formula & space group & system & theory & remark & result \\
\hline
orthorhombic VCu5 & Cmmm & same cell size and shape as VIr5 & PBEsol & - & mean nearest-neighbour distance 2.674 angstrom; mean Cu-site bond distance (CN = 12) 2.690 angstrom \\
Mg4Pt2GaSn & P-6m2 & +1% uniaxial strain along [1-100] & SCAN & - & calculated band-gap energy 0.00 eV \\
tetragonal Co2RuNi2Al5 & P4mm & - & r2SCAN & - & net magnetic moment μ 0.08 Bohr magnetons per atom \\
tetragonal MgPt4Zn3 & I4/mmm & - & PET-OMAD-S (machine-learned potential) & - & elastic stiffness c44 82.76 GPa; Poisson's ratio from the Hill-averaged bulk and shear moduli 0.324; longitudinal sound speed in the polycrystalline material 4.227 km s⁻¹; transverse acoustic velocity v_T in polycrystalline form 2.158 km s⁻¹; Debye temperature Θ_D from the average sound velocity 296.9 K \\
tetragonal lanthanum tantalate & I4_1/amd & - & r2SCAN & - & Hill shear modulus 37.29 GPa; VRH Young's modulus 101.3 GPa; elastic stiffness c11 209.6 GPa; elastic stiffness c12 51.90 GPa; elastic stiffness c13 78.32 GPa \\
Hf2NiSi2 & C2/m & +1.2% biaxial strain in the (001) plane & PET-OMat-S (machine-learned potential) & - & energy difference ΔE with respect to the unstrained lattice 4.308 meV per atom; mean biaxial stress (tension positive) 3.578 GPa \\
Ag2CdSiSTe3 & Cm & Cm order with 50% unlike pairs & PET-MAD-S 1.6 (machine-learned potential) & - & enthalpy of formation -0.30 eV atom⁻¹ \\
monoclinic CsHSe & P2_1/m & - & PBEsol & - & static dielectric constant 6.7 \\
low-pressure magnesium boron nitride & - & - & HSE06 & - & calculated band-gap energy 2.60 eV \\
orthorhombic La2Ir2Ag & Cmmm & - & MACE-MPA-0 (machine-learned potential) & - & average volume per atom 24.2 A^3/atom \\
Ga4Al2P3As3 & Pm & - & PET-OMat-S (machine-learned potential) & without LO-TO splitting & ω_max(Γ) 418 cm⁻¹ \\
double perovskite Ba2MgUO6 & - & +3% (111) biaxial strain & PET-OMat-S+D3(BJ) (machine-learned potential) & - & energy difference ΔE with respect to the unstrained lattice 17.32 meV per atom; mean biaxial stress (tension positive) 5.994 GPa \\
hexagonal InGaS3 & P6_1 & +1% (0001) biaxial strain & HSE06 & - & out-of-plane strain normal to (0001) -0.593 % \\
Al2Ga2N3As & P3m1 & -3.6% uniaxial strain along [0001] & r2SCAN & - & average strain perpendicular to the loading direction 1.030 % \\
Y6FeBi2 & P-62m & - & r2SCAN & - & average volume per atom 28.4 A^3/atom \\
HfZrVSe6 & R3 & - & MACE-MPA-0 (machine-learned potential) & doubtful: it includes the strain energy of another functional's geometry & enthalpy of formation -1.07 eV atom⁻¹ \\